Computed values

PET-OMat-S+D3(BJ) (machine-learned potential) run on ordered Hf0.6Zr0.4S1.2Se0.8 (P3m1) finished: lowest zone-center optical phonon frequency (negative if imaginary) = 15.84 cm-1
vdW-DF run on Pb2Cl5F (I4mm) (remark: doubtful: it relaxed to a cell whose proportions differ from the given one's by over 8%) finished: orientationally averaged effective hole mass (harmonic average) = 2.016 m_e, highest Γ-point phonon frequency of the simulation cell = 339.3 cm-1, energy of mixing ΔE_mix (reference states: PbF3 and PbCl3, both in space group Fm-3m) = -45.45 meV/atom
MACE-MPA-0 (machine-learned potential) run on CaRh2O6 (P-31m) (remark: without LO-TO splitting) finished: highest Γ-point phonon frequency = 572 cm-1
MACE-MPA-0 (machine-learned potential) run on Sr2PbO4 (Pbam) finished: highest Γ-point phonon frequency of the simulation cell = 508.8 cm-1
r²SCAN run on Ca3AuIn2 (P4/mmm) finished: atomic volume = 27 Å³/atom
r²SCAN run on LaGe2Al2 (I4/mmm) finished: ρ(300 K) = 44 μΩ-cm
PBEsol run on CaLa2SbN (P4/mmm) finished: bulk elastic modulus = 75 GPa
PET-OMat-S (machine-learned potential) run on CdCN2 (I-4m2) finished: single-crystal elastic constant C44 = 7.43 GPa, Poisson's ratio from the Hill-averaged bulk and shear moduli = 0.427, polycrystalline P-wave velocity = 4.326 km s⁻¹, polycrystalline transverse sound velocity = 1.542 km s⁻¹, ΘD (elastic) = 201.4 K
HSE06 run on Na2TlPSe4 (I-42m) (remark: doubtful) finished: orientationally averaged effective hole mass (harmonic average) = 0.706 m_e
PBEsol run on Ti2RuCu (Fm-3m) finished: ρ(300 K) = 28 μΩ-cm
HSE06+D3(BJ) run on InGeTe3 (R-3) finished: atomic volume = 29 Å³/atom
PBEsol run on wurtzite ZnO finished: mass density = 5.697 g cm⁻³, nearest-neighbor distance averaged over all atoms = 1.973 Å, lattice parameter a = 3.238 Å, cell parameter along the c axis = 5.226 Å, minimum pair distance r_min around Zn sites = 1.973 Å [expt.: density 5606 kg/m³ (hexagonal, 293 K), a = 3.249, c = 5.207 Å (wurtzite, 300 K)]
PET-MAD-S 1.6 (machine-learned potential) run on BaCuSn3 (I4mm) finished: highest Γ-point phonon frequency of the simulation cell = 171.1 cm-1
PBEsol run on half-Heusler TiCoAs (F-43m), at 12 GPa (remark: without LO-TO splitting) finished: highest Γ-point phonon frequency = 325 cm-1
r²SCAN run on Mg4SSe3 (Pm-3m), +0.8% uniaxial strain along [110] finished: calculated energy band gap = 2.5 eV
HSE06 run on B19 TiPd, +1.12% shear strain between [001] and [100] finished: calculated energy band gap = 0.0 eV
PBEsol run on YLu5WO12 (P1) finished: lowest zone-center optical phonon frequency (negative if imaginary) = 77.46 cm-1, average high-frequency dielectric constant = 4.786, n∞ (orientational average) = 2.188
DD-r2SCANH run on SeO2 (Pmc2_1), +2% uniaxial strain along [010] finished: calculated energy band gap = 6.4 eV
PBEsol run on Cs2SnCd2Te4 (C2/m), on the lattice of Rb2SnCd2Te4 finished: calculated direct band gap = 1.148 eV
PBEsol run on SrPbCu2P2 (P-3m1) finished: bulk elastic modulus = 79 GPa
r²SCAN run on CsRb2At3 (P-3m1), -0.5% biaxial strain in the (0001) plane finished: static dielectric constant κ = 5
MN12-SX run on 4H-SiC, +3% biaxial strain in the (10-10) plane, other dimensions held finished: calculated direct band gap = 4.305 eV [expt.: unstrained SiC (3C, F-43m): smallest direct gap 6.0 eV (298 K)]
PBEsol run on CsRbMgCdP2 (Pmm2) finished: calculated energy band gap = 0.9 eV
BEEF-vdW run on Mg2AgZn2Hg (C2/m), +0.75% biaxial strain in the (001) plane finished: near-Fermi-level density of states (DOS, window half-width ≈ 0.2 eV) = 0.300 states/eV per atom, average in-plane stress (tensile positive) = 0.878 GPa